Simulation summary

r²SCAN-D4//ωB97X-D3(BJ) run on dipolar dissociation (DD) channel e⁻ + Co(NH2)2 → [NH2]⁻ + [Co(NH2)]⁺ + e⁻ (gas phase) (remark: not checked against measurements) finished: thermochemical threshold energy at 0 K = 10.18 eV
CCSD(T)//ωB97X-D3(BJ) run on Mo(O)HCl⁻ + O dissociation channel of electron attachment to an isolated MoO2HCl molecule (remark: not checked against measurements; some of this molecule's thresholds have a large triples correction) finished: thermochemical threshold energy at 0 K = 4.66 eV
r²SCAN-D4//ωB97X-D3(BJ) run on gas-phase dissociative ionization e⁻ + SnH3(OSiMe3) → SnH2(OSiMe3)⁺ (rearranged) + H + 2 e⁻ (remark: not checked against measurements) finished: thermochemical threshold energy at 0 K = 9.52 eV
ωB97M-V//ωB97X-D3(BJ) run on gas-phase dissociative electron attachment e⁻ + SnMe3(CH2tBu) → SnMe3⁻ + CH2tBu (remark: not checked against measurements) finished: thermochemical threshold energy at 0 K = 1.35 eV